First-principles data

| crystal | system | functional | remark | result |
|---|---|---|---|---|
| Ir(111)-(2×2)-O (θ = 1/4, fcc sites) | Al atom (bonded to O and 2 C, and to O of the surface) of intact adsorbed AlMe2(OiPr), coverage 0.98 per nm² | r²SCAN+rVV10 | at best metastable, as a reacted form is lower | Al-O bond distance 1.87 Å; Al-C bond distance 1.96 Å; distance from adsorbate Al to the bonded surface O atom 1.86 Å; vertical distance above the highest heavy atom of the adsorbate-free surface 1.7 Å |
| silanol-terminated SiO2 (α-cristobalite, (101) face) with 4.9 single ≡Si–OH sites per nm² | Al atom (in C4H9AlO; bonded to O and C, and to 2 O of the surface) of the adsorbed product of the step O-AlMe(OiPr)* + H → O-AlMe(OCMe2)* + H2 (earlier: AlMe2(OiPr) monomer binds at O-H and loses Me as CH4), coverage 0.61 per nm² | r²SCAN+rVV10 | the product may have lower forms | Al-O bond distance 1.75 Å; Al-C bond distance 1.94 Å; shortest Al–O bond length to the surface 1.73 Å; maximum Al–O bond distance to the substrate 1.97 Å; vertical distance above the highest heavy atom of the adsorbate-free surface 0.9 Å |